r2SCAN predicts that Cu$_{2}$Al (P$\bar{3}$m1) has a copper 3d occupation number per atom of 9.7, a centroid of the occupied Cu 3d PDOS (E$_{F}$ = 0) of -3.79 eV, an aluminum 3p occupation number per atom of 2.8 and a centroid of the occupied Al 3p PDOS (E$_{F}$ = 0) of -4.25 eV.

r2SCAN predicts that SrIr$_{2}$Sb$_{2}$ (C2/m) has a real part ε$_{1}$ of the complex permittivity for 633 nm light of 7.6 and an ε$_{2}$ at 633 nm of 15.

r2SCAN shifted to the HSE06 gap gives Cs$_{2}$KGaF$_{6}$ (Fm$\bar{3}$m) a static refractive index n(0) of 1.49, a high-frequency relative permittivity of 2.22, an optical constant n at 589 nm of 1.50, an Abbe number of 95, a direct absorption onset at α = 1 μm⁻¹ of 8.94 eV and a calculated E$_{onset}$ − E$_{g}$ of 0.25 eV.

r2SCAN+rVV10 gives Os$_{2}$OF$_{8}$ (C2/m) a distance between the nearest osmium and oxygen atoms of 1.80 Å and a distance between the nearest osmium and fluorine atoms of 1.83 Å.